Compound	Symmetry	Case	Functional	Remark	Result
monoclinic HfO2	P21/c	Al on Hf's site next to Sn on Hf's site, charge 0, spin 1/2, about C1 symmetry, nucleus: Al with 6 O at 1.85 to 2.11 Å, part of the defect, 2.11 Å from the atom with the most spin	HSE06 hybrid DFT	a lower, rearranged state exists; the isotropic part lacks core polarization	a_iso(²⁷Al) -14.8 MHz; ²⁷Al dipolar hyperfine coupling b (A_∥ = a_iso + 2b) 0.87 MHz
alpha-quartz SiO2	P3221	Al on Si's site next to interstitial Li, charge +1, spin 1/2, about C1 symmetry, nucleus: O with 2 Si at 1.59 to 1.64 Å, 2.58 Å from the atom with the most spin	HSE06 hybrid DFT	HSE06, which gave the structure, may spread the hole too far	¹⁷O isotropic hyperfine coupling constant -1.85 MHz; ¹⁷O anisotropic HFCC A_aniso (A∥ = A_iso + 2A_aniso) -8.13 MHz; oxygen-17 quadrupole coupling constant (QCC) -5.16 MHz; quadrupole asymmetry parameter 0.28; local spin population from Voronoi analysis 0.043 electrons; s-orbital spin population in the atom's PAW sphere 0.001 electrons
cubic diamond (C)	-	substitutional Pt impurity, charge -1, spin 3/2, about Td symmetry, nucleus: C with 4 C at 1.52 to 1.54 Å, 5.06 Å from the atom with the most spin, mean of 12 alike	DD-PBE0 on HSE06 geometries	-	isotropic ¹³C hyperfine coupling constant 1.61 MHz; ¹³C anisotropic hyperfine parameter b (A∥ = a + 2b) 0.36 MHz; local spin population from Voronoi analysis 0.006 electrons
RhAl	Pm3̄m	vacancy-assisted Mo migration, substituting for Al, as a complex with a vacant Al site	RPBE on r2SCAN geometries	not checked against measurements	solute–vacancy binding energy (positive = attractive) 0.04 eV
β-Ga₂O₃	C2/m	complex of the O vacancy and N substituting for O, 3-fold Ga-coordinated O site (mean distance 1.91 Å) and 4-fold Ga-coordinated O site (mean distance 2.01 Å), total magnetic moment 1 μB for q = 0 and 0 μB for q = -1, metastable configuration for q = -1	DD-r2SCAN	one charge is never the lowest (negative U)	mass-weighted displacement ΔQ between charge states 0 and -1 3.57 amu^½ Å; max. atomic displacement, 0/-1 0.33 Å
adsorbed Mn5 cluster on the basal plane of monolayer 1T-PtSe₂	-	lowest total energy among the structures sampled, no cluster-surface reaction	r2SCAN+rVV10	this method missed its lab check; rests on an intact structure that is metastable against reacting with the surface; a lower structure may have been missed; the flat form isn't level	mean adsorption energy per atom relative to free atoms (positive = exothermic) 2.13 eV; energy to split into supported clusters of 3 and 2 atoms 1.08 eV
aqueous-phase scission of the silicon–oxygen bond in SiF₃-OSi(OH)₃ (a molecular model for SiO₂) by H₃PO₄	-	1 M etchant, 6 more waters treated explicitly, associative channel	r2SCAN-D4/SMD//B3LYP-D4	this method missed its lab check; no saddle was found, so a constrained structure stands in for it	Gibbs energy of activation Δ‡G for TS1 measured from the isolated reactants (formation of the Si-O bond, 25 °C) 20.5 kJ/mol
MeCp-precovered Ir(211) (1.6 ligands/nm²) with adsorbed NH₂NH	-	periodic surface cell of 1.82 square nanometres	rev-vdW-DF2	this method missed its lab check on clean surfaces; the clean surface's cell may differ in width	change in adsorbate binding energy from the clean surface (positive = weakened, negative = strengthened) 0.28 eV
4H-SiC (P63mc) with Mg on 6.25% of the C sites (3.0×10²¹ cm⁻³)	-	periodic array of neutral dopants, site beside 4 Si (quasi-cubic), at the undoped r2SCAN lattice, site symmetry 1, no spin-orbit coupling	HSE06 on r2SCAN geometries	not checked against measurements; the structure may be peculiar to so small a cell; another form is close in energy, and other methods may prefer it; one dopant per cell can't show mixed charge states	number of mobile carriers per dopant in the bands of the host 0.00
perovskite BaTiO3 with 4 Na for Ba and 4 Nb for Ti in 8 formula units	-	one quasi-random cell, stress-free, space group Cc, pseudocubic axes a ≤ b ≤ c	PBEsol on r2SCAN+rVV10 geometries	not checked against measurements	site-averaged aa component of the O Born effective charge tensor -3.12 e; mean O BEC along b -2.98 e; mean Born effective charge Z*_cc of O -2.98 e
O vacancy in the vicinity of the a-SiO₂/a-HfO₂ interface (model no. 2)	-	2.6 Å into the amorphous HfO2 from interface 1, total charge 0, reaction: the O vacancy + H2 → 2 H on its cations	r2SCAN + harmonic transition-state theory	one path at one site in one model; only H's modes are counted; no tunnelling; not checked against measurements	hydrogen-to-deuterium isotope effect on the forward reaction rate at 125 °C 2.0; hydrogen-to-deuterium isotope effect on the forward reaction rate at 400 °C 1.7
Si_Ta substitution in the TiN(001)/amorphous Ta₂O₅/TiN(001) sandwich containing 5.2 extra O per nm²	-	interface 1, 2.7 Å from the electrode's outermost plane, site bonded to 1 N and 6 O, 8.6×10¹³ /cm²	LAK	one site in one model; not checked against measurements	formation energy at the electrode's Fermi level (against Si and bcc Ta) 2.05 eV
diamond-cubic Ge	Fd-3m	Cr on Ge's site, at the measured lattice, charge 0, spin 1, about Td symmetry, nucleus: Ge with 4 Ge at 2.45 Å, 6.21 Å from the atom with the most spin, mean of 12 alike	DD-PBE0 on HSE06 geometries	may be spin-contaminated; the isotropic part lacks core polarization	⁷³Ge isotropic HF parameter a 1.17 MHz; uniaxial part (A∥ − A_iso)/2 of the Ge-73 hyperfine tensor 0.40 MHz
α-quartz GeO2	P3121	Al on Ge's site next to a vacancy of O, charge 0, spin 1/2, about C1 symmetry, nucleus: O with 2 Ge at 1.74 to 1.75 Å, 3.32 Å from the atom with the most spin	HSE06 hybrid DFT	-	¹⁷O isotropic hyperfine coupling constant -7.37 MHz; ¹⁷O anisotropic HFCC A_aniso (A∥ = A_iso + 2A_aniso) -0.93 MHz; oxygen-17 quadrupole coupling constant (QCC) -7.49 MHz; quadrupole asymmetry parameter 0.63; local spin population from Voronoi analysis 0.013 electrons; s-orbital spin population in the atom's PAW sphere 0.001 electrons
2H-WSe₂	-	complex of H in an interstitial position and Ta substituting for W, 2H polytype, at the measured lattice, charge 0, C2v symmetry, local vibrational mode: the 2nd highest of 3	r2SCAN meta-GGA	-	H→D isotope shift of the defect's harmonic vibrational frequency -398.4 cm⁻¹; harmonic isotopic frequency ratio ω_H/ω_D (D substituted for the H atom of the defect) 1.412
monoclinic ZrO₂	-	complex of Y substituting for Zr and Cl substituting for O, charge +1, spin 1/2, on the O site with 3 Zr at a mean 2.09 Å, about C1 symmetry, nucleus: Zr with 6 O at 2.02 to 2.30 Å and 1 Cl at 2.47 Å, 2.3 Å from the atom with the most spin	PBEsol on HSE06 geometries	this charge is never the stable one; the isotropic part lacks core polarization	⁹¹Zr anisotropic hyperfine coupling constant b (A∥ = a + 2b) -0.49 MHz
Zn-on-Al substitutional defect near the amorphous Al₂O₃/amorphous InGaZnO₄ heterointerface	-	a-Al₂O₃ side, 2.0 Å from interface 2, site with 4 O nearest neighbors	HISS	one site in one model; shallow levels aren't counted	stable defect charge at E_F − E_V = 0, with E_V that of a-InGaZnO₄ 1 e; most stable charge state when E_F lies at the CBM of a-InGaZnO₄ -1 e
bare, unpassivated (101̄0) AlN	-	Ga atom (bonded to 3 C, and to N of the surface) of intact adsorbed GaEt3, coverage 1.08 × 10¹⁴ cm⁻²	PBEsol ΔSCF on r2SCAN+rVV10 geometries	not checked against measurements; at best metastable, as a reacted form is lower	Ga 2p3/2 core-level binding-energy shift relative to Ga bonded to 3 C in gaseous GaEt3 -0.98 eV
InMe3 adsorbed on hydroxylated α-Al2O3(0001), with 5.1 terminal OH and 5.1 bridging OH per nm²	-	coverage 0.73 per nm², intact	r2SCAN+rVV10	not checked against measurements; partly dissociated, with a bond stretched by over 18%; a bond of the surface opens	adsorption energy E_ads (negative = exothermic) -1.13 eV
reaction Ni(Me-amd)2* → Ni(Me-amd)* + Me-amd* on Al/Ni-terminated NiAl(110) precovered with 7.3 CH3 per nm²	-	1.64 nm² cell, Me-amd: N,N'-dimethylacetamidinate	rev-vdW-DF2	this method missed its lab check on clean surfaces' barriers; it binds differently on the clean surface	transition-state destabilization relative to the clean surface, both energies referenced to the gas (positive = less stable) 2.23 eV
reaction Ru(Me-amd)2(CO)2* → Ru(CH3NC(CH3)NCH2)(Me-amd)(CO)2* + H* on Ru(10-15) precovered with 1.8 Me-amd per nm²	-	1.69 nm² cell, Me-amd: N,N'-dimethylacetamidinate	harmonic transition-state theory on optB88-vdW//rev-vdW-DF2	the same calculation in rev-vdW-DF2 missed its lab check on clean surfaces' barriers; may be too fast, as any rise to the separated fragments isn't counted	log10(k_1/s⁻¹), forward step, T = 200 °C 6.2; log10(k_1/s⁻¹), forward step, T = 300 °C 7.5; log10(k_1/s⁻¹), forward step, T = 400 °C 8.4; log10 of the reactive sticking coefficient at 300 °C, neglecting site blocking by the layer 0.0
4H-SiC	P63mc	Cl on C's site next to Ga on Si's site, 4H polytype, charge -1, spin 1/2, on the hexagonal site of C and the hexagonal site of Si, about C1 symmetry, nucleus: Ga with 3 C at 1.93 to 1.94 Å and 1 Cl at 2.32 Å, part of the defect, 3.83 Å from the atom with the most spin	r2SCAN on HSE06 geometries	-	C_Q(⁶⁹Ga) 94.5 MHz; local spin population from Voronoi analysis 0.000 electrons
the gas-phase ligand exchange SnCl2 + SiH(CH3)3 → SnHCl + SiCl(CH3)3	-	-	CCSD(T)//ωB97X-D3(BJ)	not checked against measurements; its basis overbinds saddles with such heavy atoms, so the barrier is probably too low	enthalpy of the singlet transition state relative to the separated reactants at 298 K 62.6 kJ/mol
aqueous reaction in which H₂O₂ combined with NH₃ oxidizes the silicon–silicon bond of SiH(SiH₃)(OH)-SiH₃ (a molecular model of silicon)	-	multi-step oxidation pathway, 3 extra explicit waters, 1 mol L⁻¹ pre-associated etchant	LC-ωPBE-D3(BJ)/SMD//B3LYP-D4	this method missed its lab check	Gibbs energy change ΔG for forming the prereaction complex from the separated reactants at 25 °C 18.8 kJ/mol; ΔG‡(TS1) vs. separated reactants (Si–O formation + H transfer, 25 °C) 40.5 kJ/mol; ΔG(INT) vs. separated reactants (adduct, 25 °C) 28.2 kJ/mol; G(TS2) − G(separated reactants) for Si–O bond making, Si–Si and O–O bond breaking and H transfer at 25 °C 68.5 kJ/mol; G_rel of the product complex (25 °C, reference: infinitely separated reactants) -496.9 kJ/mol